With PBEsol, we obtain for MgCdHg3S5 (Imm2) a vt (polycrystal) of 1.651 km/s and an elastic-constant Debye temperature TD of 190.5 K.
With AM05, we obtain for PbMg3S2Se2 (Cmmm, No. 65) a vt (polycrystal) of 2.747 km/s and an elastic-constant Debye temperature TD of 325.5 K.
With PBEsol, we obtain for Hf2SnGeO8 (Cmm2, No. 35) a vt (polycrystal) of 3.604 km/s and an elastic-constant Debye temperature TD of 529.2 K.
Calculations on Y2ScInN4 (Cmme, No. 67) with PET-OMat-S+D3(BJ) (machine-learned potential) yield a vt (polycrystal) of 4.223 km/s and an elastic-constant Debye temperature TD of 588.5 K.